DFT results

Crystal  Functional  r(W–Br) of the reacting bond in the first reactant [Å]  Mayer's bond order for the reacting tungsten-bromine bond in the first-listed reactant  Hirshfeld stockholder charge of the first reactant's tungsten atom [e]  Bond distance d(H–Si) (reactant 2, reacting bond) [Å]  MBO(H–Si) for the reacting bond in the second reactant
silylation channel of the gas-phase WBr5 + SiH4 reaction leading to W(SiH3)Br4 + HBr  ωB97X-D3(BJ)  2.39  1.20  0.39  1.48  0.96